As2 S1 Se2 in R-3m, (10-14) face, outermost layer As, subsurface Se, from the bulk band edges; HSE; ionization potential: 5.18 eV
Cr4GeS8 in F-43m, (100) surface, ending in 2 S over 2 S and 2 Cr, from the bulk band edges; HSE; ionization potential: 6.28 eV
Sn4Se3S in Pm, (100) surface, ending in Sn over Se, from the bulk band edges; r²SCAN+rVV10; ionization potential: 4.53 eV
copper gallium aluminum telluride CuGa4AlTe8 in P-42m, (001) face, outermost layer a half layer of Cu, subsurface 2 Te, from the bulk band edges; r²SCAN+rVV10; ionization potential: 5.00 eV
B2 Cd1 F1 K1 O6 Zn2 in P-31c, (10-10) face, outermost layer Zn2F (out of Zn2B2O2F), subsurface 2 O, B2O2 (out of Zn2B2O2F) and 2 O, from the bulk band edges; r²SCAN; ionization potential: 6.39 eV
Se1 Te1 Zn2 in P3m1, (10-10) face, outermost layer ZnSe, subsurface ZnTe, from the bulk band edges; HSE; ionization potential: 5.58 eV
SrCu3Sn4O12 in Im-3, (110) surface, ending in 2 O over O, from the bulk band edges; r²SCAN; ionization potential: 6.18 eV
O2 Sb1 in Pnna, (010) face, outermost layer a half layer of Sb, subsurface O, from the bulk band edges; HSE; ionization potential: 6.00 eV
AgHg2AlS4 in I-42m, (100) surface, ending in 2 S over AgHg2Al, from the bulk band edges; HSE; ionization potential: 7.11 eV
MgMnGa4Se8 in P-4, (102) surface, ending in Se over MnGa2Se3, from the bulk band edges; HSE; ionization potential: 6.69 eV
lanthanum manganese carbide La11Mn3C18 in R-3, (01-12) face, outermost layer LaC (out of La2C3), subsurface LaC, C, LaC2 (out of La2C3) and C, from the bulk band edges; HSE; ionization potential: 2.77 eV
cesium bismuth bromide CsBi2Br7 in P-1, (010) face, outermost layer Br, subsurface Br and Cs, from the bulk band edges; r²SCAN+rVV10; ionization potential: 6.87 eV
LiSrSb in Pnma, (100) surface, ending in half a plane of Sr over Li, Sb, Sb, Li, 2 Sr and Li, from the bulk band edges; r²SCAN+rVV10 (remark: The ionisation energy lies outside the usual range, so it may be wrong); ionization potential: 1.76 eV
calcium gallium nitride Ca6GaN5 in P6_3/mcm, (0001) face, outermost layer a half layer of Ca, subsurface 2 N, from the bulk band edges; r²SCAN (remark: The ionisation energy lies outside the usual range, so it may be wrong); ionization potential: 2.49 eV
BaSrAg2P2 in P-3m1, (10-11) surface, ending in half a plane of Sr over Ag, from the bulk band edges; r²SCAN+rVV10; ionization potential: 2.30 eV
spinel MgSc2Se4, (110) face, outermost layer a half layer of Se, subsurface a half layer of Sc, a half layer of Se and MgScSe2, from the bulk band edges; r²SCAN; ionization potential: 6.16 eV
Rh2O3(II)-type Al2O3, (100) face, outermost layer O, subsurface Al, from the bulk band edges; r²SCAN; ionization potential: 7.07 eV
B2 Ba1 F2 O6 Zn3 in P-3, (10-10) face, outermost layer ZnF (out of ZnBF), subsurface O, B (out of ZnBF) and O, from the bulk band edges; HSE; ionization potential: 8.58 eV
tin oxide SnO in Cmce, (110) face, outermost layer O, subsurface Sn, pattern: 2 of 2 that end so, from the bulk band edges; HSE; ionization potential: 5.32 eV [measured: SnO (P4/nmm): ionisation energy 4.65 eV (film, p-type, measured in air, photoelectron spectroscopy in air)]
magnesium cadmium selenide MgCdSe2 in R3m, (10-14) face, outermost layer a half layer of MgCd, subsurface 2 Se, from the bulk band edges; HSE; ionization potential: 6.77 eV
Cu2MgSiSe4 in Pmn21, (010) surface, ending in 2 Se over 2 Cu, from the bulk band edges; HSE; ionization potential: 5.65 eV
barium zirconium sulfide Ba6ZrS8 in Fm-3m, (210) face, outermost layer S, subsurface Ba2ZrS2, from the bulk band edges; HSE; ionization potential: 5.50 eV
Ca1 Co1 O8 Te2 in Cmmm, (111) face, outermost layer a half layer of CoO2, subsurface O, from the bulk band edges; r²SCAN+U; ionization potential: 6.42 eV
double perovskite Sr2GdRuO6, (10-1) face, outermost layer O, subsurface O and O, from the bulk band edges; r²SCAN; ionization potential: 5.17 eV
H10 Mn3 N4 O2 S8 Sb4 in P-1, (100) face, outermost layer SbH2S, subsurface H, from the bulk band edges; HSE; ionization potential: 5.22 eV
pyrochlore Sc2Si2O7 in Fd-3m, (110) face, outermost layer a half layer of ScSi, subsurface 2 O, from the bulk band edges; r²SCAN; ionization potential: 6.79 eV
Ag2 In2 S3 Te1 in C2, (20-1) face, outermost layer Ag, subsurface S, from the bulk band edges; r²SCAN+rVV10; ionization potential: 5.68 eV
Ba6 S1 Se3 Te2 in C2/m, (100) face, outermost layer Ba2TeSe, subsurface Ba2SeS, from the bulk band edges; HSE; ionization potential: 4.95 eV
BaIn2O4 in P21/c, (001) surface, ending in O over BaIn2O2, from the bulk band edges; r²SCAN; ionization potential: 5.53 eV
magnesium cadmium selenide Mg3CdSe4 in P-43m, (210) face, outermost layer a half layer of Mg, subsurface 2 Se, from the bulk band edges; HSE; ionization potential: 6.76 eV
Ba1 Ir1 O6 Sb1 in P312, (0001) face, outermost layer a half layer of Ba, subsurface 3 O, from the bulk band edges; HSE; ionization potential: 3.79 eV
Ba2CaCu2HgO6 (Hg1212), (103) face, outermost layer O, subsurface O and Ba, from the bulk band edges; r²SCAN; ionization potential: 3.98 eV